GaN, lithium–iron complex (LiGa–FeGa), charge state +1, S = 3, approximately Cs symmetry
functional: DD-PBE0 on HSE06 geometries
remark: may be spin-contaminated
total spin population on the Fe atoms: 3.63 electrons
total spin population on the Ga atoms: 0.10 electrons
total spin population on the Li atoms: 0.07 electrons
total spin population on the N atoms: 2.21 electrons